DFT results

| Formula | Case | Method | Remark | Vertical charge transition level above the Al0.25Ga0.75N VBM (charge +3 → +2) [eV] | Franck-Condon relaxation energy in charge state +2 after the vertical transition from +3 [eV] | Vertical charge transition level above the Al0.25Ga0.75N VBM (charge +2 → +3) [eV] | Franck-Condon relaxation energy in charge state +3 after the vertical transition from +2 [eV] | Mass-weighted atomic displacement on charge capture or emission, ΔQ (+3/+2) [amu^½ Å] |
|---|---|---|---|---|---|---|---|---|
| a Ga vacancy near the interface of Si3N4 on the polar faces of Al0.25Ga0.75N | 3.9 Å into the Al0.25Ga0.75N from interface 2, the N face, (000-1), of Al0.25Ga0.75N against Si3N4, at a site bonded to 4 N | HSE06 hybrid DFT | one site in one model; a metastable level; the defect moves or rebonds away from this site; this method missed its lab check; includes rebonding | 2.32 | 1.12 | 0.41 | 0.80 | 4.1 |